We ran B3LYP-D4/C-PCM with 12 explicit outer waters on aqueous [Fe(C4H5NO2)(OH)(H2O)4]²⁺ (octahedral, sextet, ligand bound by 1 carbonyl O, protonated at amide N; ligand, in any protonation state: succinimidate) and found that its mean bond length from Fe to the ligand's carbonyl O is 2.166 Å, its mean bond length from Fe to hydroxide is 1.866 Å, its mean bond length from Fe to water is 2.081 Å, its number of hydrogen bonds donated to the outer waters is 9 and its number of hydrogen bonds accepted from the outer waters is 4.
We ran B3LYP-D4/C-PCM with 12 explicit outer waters on aqueous [Fe(C5HF6O2)(H2O)4]²⁺ (octahedral, sextet, ligand bound by 2 carbonyl O; ligand, in any protonation state: hexafluoroacetylacetonate) and found that its mean bond length from Fe to the ligand's carbonyl O is 2.042 Å, its mean bond length from Fe to water is 2.027 Å, its number of hydrogen bonds donated to the outer waters is 8 and its number of hydrogen bonds accepted from the outer waters is 1.